DFT results

substrate-free ZrO₂ film 6 cation layers thick, cut parallel to the (1̄11) plane of the monoclinic P21/c crystal, bare, doped with 1 Al for Zr and 1 interstitial H per 44 Å² cell, dopants in the second cation layer by r2SCAN on r2SCAN+rVV10 geometries (remark: the same calculation in r2SCAN+rVV10 missed its lab check) → E(Al in the given layer) − E(Al at the film center) -0.232 eV per Al
substrate-free HfO₂ film 6 cation layers thick, cut parallel to the (1̄11) plane of the monoclinic P21/c crystal, bare, doped with 1 Al for Hf and 1 F for O per 44 Å² cell, dopants in the outermost cation layer by r2SCAN+rVV10 (remark: this method missed its lab check) → E(Al in the given layer) − E(Al at the film center) -1.075 eV per Al